Simulation summary

At the DD-PBE0 on HSE06 geometries level, N on O's site in HfZrO4 in Pc (polar orthorhombic phase, Hf and Zr in alternate (001) planes, charge +2, spin 1/2, on the O site with 2 Hf and 1 Zr at a mean 2.11 Å, about C1 symmetry, nucleus: Zr with 6 O at 2.05 to 2.23 Å and 1 N at 2.22 Å, 2.22 Å from the atom with the most spin) (remark: the isotropic part lacks core polarization) shows an anisotropic component (A∥ − A_iso)/2 of the ⁹¹Zr hyperfine tensor of -0.23 MHz.
At the rev-vdW-DF2//r2SCAN+rVV10 level, the reaction OH* + pyrrole → NC4H4* + H2O on amorphous HfO2 film surface with an areal OH density of 6.7/nm² (1.19 nm² surface unit cell) (remark: not checked against measurements; one patch of a glass that a learned potential made) shows a reaction energy before product desorption, relative to the separated reactants of -0.22 eV, a reaction energy to the fully separated products, referenced to the separated reactants of 0.73 eV, a reaction energy from the separated reactants to the separated products, with the surface annealed of 0.26 eV and an energy cost of desorbing the volatile by-product of 0.95 eV.
According to ωB97M-V//ωB97X-D3(BJ), gaseous C2H2N3 (SMILES C1=NC=N[N]1) (remark: not checked against measurements) has an EA_ad of 3.32 eV.
According to PBE0-D3(BJ)//ωB97X-D3(BJ), the gas-phase dissociative electron attachment e⁻ + GeMeF3 → GeMeF2 + F⁻ (remark: not checked against measurements) has a 0 K thermochemical threshold energy of 2.13 eV.
At the HSE level, hexagonal Ca2Ni12As7 in P-6 (r2SCAN-relaxed structure) shows a resistivity–mean free path product for transport along a, constant-λ approximation of 31.2 ×10⁻¹⁶ Ω m², a ρ₀λ product along c (constant mean free path approximation) of 9.62 ×10⁻¹⁶ Ω m² and a ρ0λ from the directionally averaged conductivity in the constant-mean-free-path approximation of 17.9 ×10⁻¹⁶ Ω m².
According to transition-state theory on r2SCAN+rVV10, the reaction MoCl5 → MoCl4* + Cl* at a full inhibitor layer of 1-hexyne (bound by BuCCH → C6H9* + ½ H2; 5.6 per nm²) on TiN (100), bare (in-plane cell area 1.78 nm², pressure of the gas 10 Pa) (remark: not checked against measurements; from a constrained structure, not a true saddle; the adsorbed precursor is ionized, so this holds only at about one per cell; the inhibitors move aside, over an unknown barrier; the rate leaves out the wait in a deeper state, so may be far too fast; the top may be a constrained point on the way into the layer; with estimated vibrations) has a log10 of the site-normalised net rate (s⁻¹) at 250 °C, parallel reactions not considered of 1.7, a log10 of the site-normalised net rate (s⁻¹) at 400 °C, parallel reactions not considered of 1.1 and a log10 of the site-normalised net rate (s⁻¹) at 550 °C, parallel reactions not considered of 0.8.
According to r²SCAN, P at the (114)[1-10] Σ9 STGB of bcc Mo (substitutional at Mo site, 4.75 solute atoms/nm²) has a shortest P–Mo interatomic distance of 2.45 Å, a Bader charge of the P solute of -1.17 e and a change in grain boundary normal expansion with respect to the clean boundary of -0.31 Å.
At the transition-state theory on HSE06-D3(BJ)//r2SCAN+rVV10 level, tetrakis(dimethylamido)hafnium adsorbed on a full inhibitor layer of 1,3-dimethylimidazol-2-ylidene (bound by IMe + H* → C5H9N2*; 0.7 per nm²) on amorphous SiO2 film surface with an areal OH density of 4.1/nm² (1.45 nm² surface unit cell) (remark: not checked against measurements; one patch of a glass that a learned potential made; the slab has a lower form; with estimated vibrations) shows an activation energy for molecular desorption from the Arrhenius equation at 250 °C of 1.20 eV, a log10(k_des/s⁻¹) for molecular desorption at 150 °C of 7.9, a log10(k_des/s⁻¹) for molecular desorption at 250 °C of 10.7 and a log10(k_des/s⁻¹) for molecular desorption at 350 °C of 12.5.
At the HSE level, a rhenium substitutional on silicon in 4H-SiC in P6_3mc (Si_h site, net magnetic moment 1 μB when the charge is 0 and 0 μB when it is -1) (remark: such barriers missed their lab check, and real ones can be far lower) shows an Eb,n (classical, CC diagram, q = 0 before capture) of 0.09 eV and an electron capture barrier from Marcus theory (initial charge state 0) of 0.08 eV.
At the one-shot HSE06 on r2SCAN+rVV10 orbitals and geometries level, a substrate-free ZrO2 film 10 cation layers thick, cut parallel to the (101) plane of the tetragonal P42/nmc crystal (hkl relative to a 3.6 Å × 3.6 Å × 5.2 Å cell, unpassivated) (remark: not checked against measurements; the k-mesh can miss a band edge) shows an Eea relative to the bulk conduction-band edge (mean of both sides) of 2.48 eV.
According to r²SCAN, an O atom (bonded to 3 In and 1 Zn; 2.71 Å from the defect) at an O vacancy holding one H (charge +1; as H on metal; the missing O was bonded to 2 In and 1 Zn; nearest metals In at 1.7 Å, In at 2.4 Å, Ga at 3.1 Å, Zn at 3.3 Å and In at 3.6 Å) in low-density non-crystalline InGaZnO4 (mass density 4.75 g/cm³) (remark: not checked against measurements; a learned potential made the glass; without the cell's charged background, about 0.2 eV higher per unit of positive charge; with the core hole its sign may differ) has an initial-state oxygen 1s core-electron binding energy minus its mean value in the film without defects of 0.10 eV and an initial-state O 1s core-level binding energy shift relative to the same atom in the defect-free structure of -0.21 eV.
At the CCSD(T)//ωB97X-D3(BJ) level, gaseous Mo(OH)3 (name: trihydroxomolybdenum) (remark: not checked against measurements; a ground state's spin is unsure) shows an ionization energy (adiabatic) of 7.53 eV.
At the ωB97X-D3(BJ) level, gaseous SnCl2⁺ (doublet, cation of: tin dichloride) shows a zero-point vibrational energy (ZPVE) of 0.057 eV.
According to r²SCAN, an O atom (bonded to 2 In, 1 Ga and 1 Zn; 2.43 Å from the defect) at interstitial H (charge -1; as H on metal; nearest metals In at 1.9 Å, In at 1.9 Å, In at 2.4 Å, Zn at 2.7 Å and In at 3.0 Å) in amorphous In-Ga-Zn oxide (In:Ga:Zn = 10:1:1) (remark: not checked against measurements; a learned potential made the glass; usually not the lowest form at this charge; without the cell's charged background, about 0.2 eV higher per unit of positive charge; with the core hole its sign may differ) has an initial-state oxygen 1s core-electron binding energy minus its mean value in the film without defects of 0.53 eV and an initial-state O 1s core-level binding energy shift relative to the same atom in the defect-free structure of 0.12 eV.
At the LAK level, Al on Hf's site in a stack of monoclinic HfO2(010) between TiN(001) electrodes (in monoclinic HfO2, 5.7 Å from the outermost electrode layer at interface 1, site with 6 O nearest neighbours, areal density 9.4×10¹³ cm⁻²) (remark: one site in one model; includes another atom's leaving its site) shows a charge state q(EF = EF,electrode) of -1 e, a number of electrons the electrode gains from the defect, from Bader analysis of -0.55 and an atoms-in-molecules (AIM) net charge on the aluminum atom of 2.59 e.
According to PBEsol on r2SCAN geometries, sodium interstitial in amorphous La2O3 (charge state q = +1, electron chemical potential at midgap, average over the cells' most stable sites) (remark: not checked against measurements; a learned potential made the glass; the glass settled further in some cells) has a solution energy relative to bulk Na of -1.34 eV and a solution energy relative to an isolated Na atom of -2.50 eV.
According to unimolecular rate theory on PBE0-D3(BJ), gaseous CH3C(O)CHCCH2 (N2 bath gas at 100 Pa, reactant at 10 Pa) (remark: the same calculation in ωB97M-V missed its lab check on main-group rates; faster routes may be missing) has a log10 of an upper bound on the total one-step unimolecular decomposition rate in s⁻¹ at 100 °C of -25.0, a log10 of an upper bound on the total one-step unimolecular decomposition rate in s⁻¹ at 200 °C of -15.5, a log10 of an upper bound on the total one-step unimolecular decomposition rate in s⁻¹ at 300 °C of -9.4, a log10 of an upper bound on the total one-step unimolecular decomposition rate in s⁻¹ at 400 °C of -5.1 and a temperature at which the maximum estimate of the total one-step unimolecular dissociation rate reaches 0.01 s⁻¹ of 500 °C.
According to r2SCAN+rVV10//rev-vdW-DF2, Ru(cyclo[C(C(CH3)2)CHCHC(CH3)CHCH])(tmm) adsorbed on Ru(0001) (tmm: trimethylenemethane) (remark: the same calculation in rev-vdW-DF2 missed its lab check) has a formation energy referenced to solid Ru and gas-phase CH4 and H2 of 11.13 eV.
At the r²SCAN level, orthorhombic LuPtSi in Pnma (r²SCAN meta-GGA geometry, axes labelled c, a, b from longest to shortest) shows a ballistic conductance per unit area across the (111) plane of 0.511 ×10¹⁵ S/m².
At the RPBE level, silicon atom replacing aluminum at the Σ3 [1-10](111) symmetric tilt grain boundary in NiAl of CsCl type (solute concentration at the boundary of 1 atom/0.57 nm²) (remark: not checked against measurements) shows a min E_seg vs. substitutional solute in bulk NiAl (E_seg < 0: segregation favored) of -0.16 eV.
According to optB88-vdW//rev-vdW-DF2, the CCHCHCHCC–TiSi2(131) adsorption system (Strukturbericht C54 substrate, Si/Ti termination, Miller indices in the a < b < c setting) (remark: the same calculation in rev-vdW-DF2 missed its lab check) has an E_f (vs. CH4(g), H2(g)) of 6.45 eV.
According to ωB97M-V//ωB97X-D3(BJ), the reactant complex of the gas-phase insertion PtCl2(CO)2 + SiF2 → Pt(SiClF2)Cl(CO)2 (singlet) (remark: not checked against measurements) has a relative enthalpy ΔH at 298 K (isolated reactants taken as zero) of -30.3 kJ mol⁻¹.
At the ωB97M-V/SMD//B3LYP-D4 level, Si-O bond breaking (silylated oxide or low-k film cluster: Si(CH3)3-OSi(OH)3, etching species: OH⁻, solvent: water) (explicit solvation by 3 further H2O, 1 mol dm⁻³ etchant, by an associative mechanism) (remark: this method missed its lab check) shows a G(reactant complex) − G(separated reactants) at 25 °C of -10.4 kJ mol⁻¹, a Gibbs free energy of the first transition state (Si-O bond formation) relative to the separated reactants at 25 °C of 69.1 kJ mol⁻¹, a ΔG of the adduct intermediate with respect to the separate reactants at 25 °C of 59.1 kJ mol⁻¹, a ΔG(isolated reactants → transition state 2) for cleavage of the Si–O bond at 25 °C of 65.8 kJ mol⁻¹ and a free energy of the product complex with respect to the isolated reactants at 25 °C of 2.8 kJ mol⁻¹.
At the detailed balance with unit sticking on optB88-vdW//rev-vdW-DF2 level, CF2O on the (0001) surface of cobalt (remark: the same calculation in rev-vdW-DF2 missed its lab check on binding energies) shows a log10 of the desorption rate constant in s⁻¹ at 200 °C of 11.3, a log10 of the desorption rate constant in s⁻¹ at 300 °C of 12.2 and a log10 of the desorption rate constant in s⁻¹ at 400 °C of 12.8.